compound & space group & functional & result \\
\hline
ZrTaIr2 & Amm2 & r2SCAN meta-GGA & real part of the dielectric function at 633 nm 9.8; ε″(633 nm) 23 \\
RbIn$_3$Cr$_2$O$_8$(OH)$_6$ & R$\bar{3}$m, rhombohedral & r2SCAN meta-GGA & C$_{11}$ 102 GPa; C$_{12}$ 29.6 GPa; C$_{13}$ 16.6 GPa; C$_{33}$ 45.3 GPa; C$_{44}$ 20.6 GPa; C$_{14}$ 0.2 GPa \\
RaGdCuO2(BO3) & P4bm & r2SCAN+U & ΔH$_f$ -2.75 eV per atom \\
beta-Al2Te3 & P21/c & r2SCAN+rVV10 shifted to the HSE06 gap & 589 nm refractive index for polarization 5° off the c-axis 2.76; b-axis refractive index at 589 nm 2.83; n (λ = 589 nm, E nearly ⊥ bc) 2.92 \\
C$_{11}$H$_{12}$F$_3$NO$_2$ & P2$_1$, monoclinic & r2SCAN+rVV10 & average QTAIM atomic volume of C 8.9 Å3; average QTAIM atomic volume of H 5.7 Å3; average QTAIM atomic volume of O 17.2 Å3; average QTAIM atomic volume of N 12.9 Å3; average QTAIM atomic volume of F 15.7 Å3 \\
Mg$_2$Cu$_6$Ga$_5$ & Pm$\bar{3}$, cubic & r2SCAN meta-GGA & D(E$_F$) 0.24 per eV per atom \\
NaTlCaO$_3$ & P2$_1$/m, monoclinic & r2SCAN shifted to the HSE06 gap & calculated absorption onset energy minus bandgap 0.47 eV; photon energy hν at the 10 per micron onset of direct absorption 3.28 eV; coefficient of direct absorption for 589 nm light 0.00 per μm; photovoltaic efficiency limit of a 0.5 μm film from direct optical transitions 7.9 % \\
Sr$_6$NiGa & Amm2, orthorhombic & r2SCAN meta-GGA & mean Bader charge on strontium atoms 0.47 e; mean Bader charge on nickel atoms -1.50 e; mean Bader charge on gallium atoms -1.31 e \\
C$_{18}$H$_{12}$CrN$_3$O$_2$ & P$\bar{1}$, triclinic & r2SCAN+rVV10 & volume magnetization μ$_{0M}$ 0.033 T \\
Rb$_2$SiCl$_6$ & Fm$\bar{3}$m, cubic & r2SCAN+rVV10 & distance between the nearest silicon and chlorine atoms 2.23 Å; distance between the nearest rubidium and chlorine atoms 3.45 Å \\
Ca(NH$_2$SO$_3$)$_2$·4H$_2$O & C2/c, monoclinic & r2SCAN+rVV10 & C$_{46}$ -0.9 GPa \\
SmPS$_4$ & I4$_1$/acd, tetragonal & r2SCAN meta-GGA & mean Bader charge on samarium atoms 2.01 e; mean Bader charge on phosphorus atoms 1.66 e; mean Bader charge on sulfur atoms -0.92 e \\